Calculated properties

compound; space group; case; theory; remark; result
gaseous ZrEtCl3; -; name: trichloro(ethyl)zirconium; G0W0@ωB97X-D3(BJ)//ωB97X-D3(BJ); not checked against measurements; "binding energy of occupied level 7 (counted from the highest, with levels of like energy grouped) 13.6 eV; binding energy of occupied level 8 (counted from the highest, with levels of like energy grouped) 15.1 eV; binding energy of occupied level 9 (counted from the highest, with levels of like energy grouped) 15.8 eV; binding energy of occupied level 10 (counted from the highest, with levels of like energy grouped) 20.4 eV; binding energy of occupied level 11 (counted from the highest, with levels of like energy grouped) 24.3 eV; binding energy of occupied level 12 (counted from the highest, with levels of like energy grouped) 24.5 eV"
C; Fd-3m, cubic; Rh_C center, charge +1; r²SCAN + T-matrix; not checked against measurements; lowest resonant phonon-scattering frequency (sharp or broad, from the scattering phase shifts) 6.2 THz